Computed values

r2SCAN+rVV10 gives monoclinic Pt2Si2S5O (space group Cm) (remark: doubtful: the cell and its end members may not have kept one structure) a mixing energy relative to PtSiS3 and PtSiO3 in the C2/m structure of 2.800 meV/atom.
PBEsol gives monoclinic Pt2Si2S3O3 (space group Cm) (remark: doubtful: it includes the strain energy of another functional's geometry) a mixing energy relative to PtSiS3 and PtSiO3 in the C2/m structure of 0.382 meV/atom.